According to PBEsol+D3(BJ), a free-standing 2D crystal of rhombohedral InSe (R3m) (layer number N = 1) has an ionization energy of 6.03 eV.

At the DFT (PBEsol) level, the (010) surface of orthorhombic ZrMoP2 (Imm2) (t_film = 5.1 Å) shows a mean nearest-neighbour distance of 2.435 Å, a geometric slab thickness excluding atomic radii of 3.495 Å and a separation of the closest pair of atoms of 2.371 Å.

According to DFT (PBEsol), the (010) surface of monoclinic ordered Na0.5Li0.5SbSe2 (Cm) (t_film = 11.5 Å) has an electron affinity χ of 4.39 eV.

At the rev-vdW-DF2 level, a sheet of GeTiO3 (R-3) (1 layer) shows a harmonic mean of the directional hole effective masses of 1.284 m_e.